DFT results

* aqueous species In(OH)F(H2O)–OIn(OH)2(H2O), initial state, bond at the dash not yet attacked: ωB97M-V/SMD//B3LYP-D4 In–O(leaving group) Wiberg bond index 0.41, IAO partial charge of the central In 1.70 e, charge of the departing O atom in the intrinsic atomic orbital basis -0.91 e, HOMO energy level (E_HOMO) -10.816 eV, energy of the lowest unoccupied molecular orbital (which may be diffuse) -0.201 eV
* intermediate of the In(OH)2(H2O)-OIn(OH)2(H2O) + HCl reaction (In2O3 cluster model, In–O cleavage, in water), 3 further explicit waters, etchant at 1 mol/L, its parts already together, a path on which the metal first binds the new group; at this point: with the bond whole and a new group other than water on the metal: ωB97M-V/SMD//B3LYP-D4 In–O(leaving group) Wiberg bond index 0.32